Computed values

[EAM (force field)] rhombohedral CuAg₃Co₃ (R3m, rhombohedral): arithmetic mean of the Voigt and Reuss shear moduli = 45.62 GPa, VRH Young's modulus = 123.8 GPa, elastic tensor component C11 = 220.3 GPa, elastic tensor component C12 = 111.3 GPa, elastic tensor component C13 = 98.73 GPa, elastic tensor component C33 = 235.4 GPa
[DFT-r2SCAN] LaZn2In (Pmma), (001) surface, 23.0 Å film: average distance from each atom to its closest neighbor = 2.801 Å, vertical distance between the film's topmost and bottommost nuclei = 20.74 Å, separation of the closest pair of atoms = 2.628 Å
[MS0] monoclinic AlWO₄ (C2/m, monoclinic), (110) face, t_film = 14.5 Å: ionization potential (IP) = 5.5 eV
[DFT-HSE06] tetragonal PdMo₂V₃ (P4/mmm, tetragonal), neutral palladium vacancy (Vac_Pd), relative to the pure elements, supercell of 24 atoms (remark: doubtful: it includes the strain energy of another functional's geometry): E_f = 2.4 eV